Computed values

## KRh2P2 (101) surface (I4/mmm), d_slab = 11.1 Å
vdW-DF-cx results
remark: doubtful: it includes the strain energy of another functional's geometry
surface energy: 1.2 J/m2

## Sr3MgIn2 (P4/mmm), (110) surface, 8.6 Å film
vdW-DF-cx results
remark: doubtful: it includes the strain energy of another functional's geometry
surface energy: 0.8 J/m2

## HfZr2NbN4 (110) surface (P4/mmm), d_slab = 6.7 Å
r2SCAN+D3(BJ)-ATM results
surface energy: 1.8 J/m2

## Sr2CdO3 (10-10) surface (P-3m1), d_slab = 9.2 Å
MACE-MPA-0 (machine-learned potential) results
surface energy: 1.2 J/m2